Computed values

* SnWO5 (I4mm), at 6 GPa: DFT (PBE) lattice constant a 5.314 Å, lattice constant c 8.965 Å, density 5.019 g/cm³, mean distance to the nearest neighbour 1.851 Å, shortest distance from Sn to its first shell of neighbours 1.970 Å, longest distance from Sn to its first shell of neighbours 1.983 Å
* Ca7La (P-6m2, no. 187): r2SCAN meta-GGA lattice constant a 7.841 Å, lattice constant c 6.402 Å, density 2.043 g/cm³, mean distance to the nearest neighbour 3.891 Å, shortest distance from La to its first shell of neighbours 3.898 Å, longest distance from La to its first shell of neighbours 3.921 Å
* CaMg2Fe2Ga (P21/m, no. 11): DFT (PBE) lattice constant a 6.578 Å, lattice constant b 5.279 Å, lattice constant c 6.685 Å, β of the conventional cell 93.80 °
* La2AuZn (P4/mmm), +2.4% biaxial strain in the (001) plane: DFT (PBE) lattice constant a 3.885 Å, lattice constant c 7.265 Å, density 8.178 g/cm³, mean distance to the nearest neighbour 3.292 Å, shortest distance from Zn to its first shell of neighbours 3.290 Å, longest distance from Zn to its first shell of neighbours 3.290 Å